DFT results

At the r2SCAN meta-GGA level, Cu2MgSiSe3S (Cm, No. 8) shows an unsigned quadrupole coupling constant (QCC) of Mg of 5.63 MHz, a highest pure quadrupole resonance frequency of magnesium of 1.67 MHz, a V_zz at the Si nucleus of -0.122 ×10²¹ V/m², a silicon electric field gradient (EFG) asymmetry parameter of 0.78, a V_zz at the S nucleus of 10.4 ×10²¹ V/m² and a sulfur electric field gradient (EFG) asymmetry parameter of 0.17.
According to r2SCAN meta-GGA, Ni8Rh6Zn (P-1, No. 2) has a magnetization of 0.72 T and a Fermi-level spin polarization of -49 %.
According to r²SCAN+rVV10 shifted to the HSE06 gap, GaGeBr5 (Cc) has a refractive index (589 nm, 58° from c) of 2.08, a refractive index n_b at 589 nm of 2.12 and a n (λ = 589 nm, E at 31° to a) of 2.18.
According to r2SCAN meta-GGA, Ba5SnGe2 (I4/mcm, No. 140) has an ε_1 at 633 nm of 6.4 and an imaginary dielectric function ε_2(633 nm) of 14.
At the r2SCAN meta-GGA level, sodium zinc antimonide (NaZnSb) (P4/nmm, No. 129) shows a bulk resistivity times mean free path along the axis where the product is largest of 649 ×10⁻¹⁶ Ω m².
At the r2SCAN meta-GGA level, Co2ZnAl3 (P4/mmm) shows a volume per atom of 12.5 A^3/atom.
According to r²SCAN+U+rVV10, CuMn3Cl8 (C2/m, No. 12) has a ΔE_hull of 22 meV atom⁻¹ and a mass density of 3.19 g/cm³.
At the r2SCAN meta-GGA level, ZrNb2B6 (P6/mmm, No. 191) shows a compression modulus of 277 GPa.
According to r2SCAN meta-GGA, Zn2In3Ga4 (C2/m, No. 12) (remark: metallic, and in good metals electrons carry most of the heat) has a B/G ratio of 7.00, a longitudinal sound velocity of 3.01 km/s, a transverse speed of sound of 1.04 km/s, an average sound velocity of 1.18 km/s, a θ_D of 129 K and an amorphous limit of the lattice thermal conductivity of 0.38 W m-1 K-1.
At the r2SCAN meta-GGA level, LaRuPF (P4/nmm, No. 129) shows a stiffness coefficient c11 of 247 GPa, a stiffness coefficient c12 of 83.5 GPa, a stiffness coefficient c13 of 95.2 GPa, a stiffness coefficient c33 of 158 GPa, a stiffness coefficient c44 of 64.9 GPa and a stiffness coefficient c66 of 103 GPa.
At the HSE06 hybrid DFT level, In2CrF4 (P2/m, No. 10) shows a calculated bandgap energy of 0.00 eV.
According to r2SCAN meta-GGA, Na4PbCe3S8 (R-3m) has a magnetic moment per atom of 0.04 μ_B/atom.
At the r²SCAN+rVV10 level, SrCeBr6 (C2/m, No. 12) shows a b-axis hole mass m_h,b of 2.6 m₀, a m_h* (⊥ ab plane) of 2.9 m₀ and an a-axis hole mass m_h,a of 8.5 m₀.
At the r2SCAN meta-GGA level, ScCoGe (P4/nmm, No. 129) (remark: With all its spins parallel, the crystal lies 23 meV per spin above this order in r2SCAN, which is far less than in the model. So its spins don't follow the model, and none of these values can be relied on) shows an antiferromagnetic-to-paramagnetic transition temperature of 272 K, a mean-field estimate of the ordering temperature of 487 K, a θ_CW of -1040 K, a magnon bandwidth W of 412 meV and a largest spin-wave velocity of 130 km/s.
At the r2SCAN meta-GGA level, Li4VTe3O12 (P2) shows a V_zz at the V nucleus of 9.61 ×10²¹ V/m², a vanadium electric field gradient (EFG) asymmetry parameter of 0.30, an unsigned quadrupole coupling constant (QCC) of V of 12.1 MHz and a highest pure quadrupole resonance frequency of vanadium of 2.57 MHz.
According to r2SCAN meta-GGA, SrCa3Pd (Pm, No. 6) has an electron count per formula unit in the interstitial region of 0.26.
According to r2SCAN meta-GGA, BaAg2SiO4 (I222, No. 23) has an E_f of -2.02 eV/atom.
According to r2SCAN meta-GGA, La5Pb3Sb (P63/mcm) has a CIE L* of 74, a CIELAB red-green coordinate a* of -2, a CIELAB b* of 5 and a metric chroma C*_ab of 6.
According to GW (G₀W₀@HSE06), Cu2HgSnTeSe3 (Cm, No. 8) has a quasiparticle renormalization factor Z at the VBM of 0.70 and a quasi-particle pole strength at the conduction band bottom of 0.74.
According to r²SCAN+rVV10, Cs5InBr6 (C2/m, No. 12) has a volume per atom of 44.9 A^3/atom.
At the r²SCAN+rVV10 level, C14H12N4O5 (P-1, No. 2) shows a hole eff. mass (4° from a) of 9.1 m₀ and a m*_h (30° off [01−1]) of 33 m₀.
At the r2SCAN meta-GGA level, PtCrRhO6 (P-31c, No. 163) shows a DOS at the Fermi level of 0.53 per eV per atom.
According to r2SCAN meta-GGA, La2Pd3GaSi4 (P-4m2, No. 115) has a mean Bader atomic volume of lanthanum of 20.9 Å³, a mean Bader atomic volume of palladium of 20.4 Å³, a mean Bader atomic volume of gallium of 16.4 Å³ and a mean Bader atomic volume of silicon of 16.3 Å³.
According to r²SCAN+rVV10, CaSn5Se6 (C2/m, No. 12) has a stiffness coefficient c44 of 47.9 GPa, a stiffness coefficient c55 of 48.4 GPa, a stiffness coefficient c66 of 33.1 GPa, a stiffness coefficient c15 of -21.4 GPa, a stiffness coefficient c25 of 21.3 GPa and a stiffness coefficient c35 of -0.2 GPa.
According to r2SCAN meta-GGA, Sc3RhPt3 (R-3, No. 148) has a Sc 3d electron count per atom (filled states) of 1.8, a centroid of the occupied Sc 3d PDOS (E_F = 0) of -2.91 eV, a Rh 4d electron count per atom (filled states) of 8.5, a centroid of the occupied Rh 4d PDOS (E_F = 0) of -2.36 eV, a Pt 5d electron count per atom (filled states) of 9.0 and a centroid of the occupied Pt 5d PDOS (E_F = 0) of -3.57 eV.
According to r2SCAN meta-GGA, Zr6CCl14 (Cmce) has a ΔE_hull of 0.0 meV atom⁻¹, a cohesive energy of 4.93 eV/atom and a mass density of 3.35 g/cm³.
According to r2SCAN meta-GGA, Ca2Ru2Ga3 (C2/m) has a ratio of absorption cross-section to particle volume for a small sphere suspended in water at wavelengths of 400 to 700 nm of 20 μm²/μm³ and a ratio of absorption cross-section to particle volume for a small sphere suspended in water at wavelengths of 700 to 1350 nm of 6.1 μm²/μm³.
According to r²SCAN+rVV10, Li2TlYBr6 (R3, No. 146) has an effective hole mass parallel to the ab plane of 2.5 m₀ and a hole effective mass along [001] of 7.4 m₀.
At the r²SCAN+U shifted to the HSE06 gap level, RbPb2UBr8 (P2/m, No. 10) shows a n (λ = 589 nm, E at 44° to a) of 1.98, a refractive index n_b at 589 nm of 2.05 and a refractive index (589 nm, 44° from c) of 2.21.
At the r2SCAN meta-GGA level, Ti2FePdPt2Al2 (P-4m2, No. 115) shows a shear modulus of elasticity of 58.6 GPa, an elastic modulus (E) of 159 GPa, a Poisson's ratio σ of 0.36, a mass density of 10 g/cm³, a bulk modulus −V(∂P/∂V) of 186 GPa and a universal elastic anisotropy (A_U) of 1.6.
At the r2SCAN meta-GGA level, YPt3Zn2 (P63/mmc) shows a stiffness coefficient c11 of 229 GPa, a stiffness coefficient c12 of 148 GPa, a stiffness coefficient c13 of 104 GPa, a stiffness coefficient c33 of 188 GPa and a stiffness coefficient c44 of 44.8 GPa.
According to r²SCAN+rVV10, C2H6N8O5 (P-1, No. 2) has a mean Bader atomic volume of carbon of 10.7 Å³, a mean Bader atomic volume of hydrogen of 3.0 Å³, a mean Bader atomic volume of oxygen of 15.2 Å³ and a mean Bader atomic volume of nitrogen of 9.8 Å³.